First-principles data

We ran PBEsol on HSE06 geometries on C on N's site next to interstitial H in beta-Si3N4 (space group P63/m) (charge -1, spin 1/2, on the N site with 3 Si at a mean 1.74 Å, about Cs symmetry, nucleus: Si with 4 N at 1.73 to 1.84 Å, with the most spin, mean of 2 alike) (remark: this charge is never the stable one; the isotropic part lacks core polarization) and found that its ²⁹Si isotropic hyperfine coupling constant is -44.8 MHz and its ²⁹Si anisotropic hyperfine parameter b (with A∥ = a + 2b) is -18.6 MHz.